Calculated properties

1. substitutional Si on an Hf site near the amorphous HfO2/amorphous In3GaZn2O8 interface, 0.2 Å into the amorphous In3GaZn2O8 from interface 1, at a site bonded to 6 O: r2SCAN meta-GGA (remark: one site in one model; shallow levels aren't counted; includes a wider rearrangement of the stack) stable charge state q at E_F = E_V (amorphous In3GaZn2O8) 2 e, stable charge state at the CBM of amorphous In3GaZn2O8 0.00 e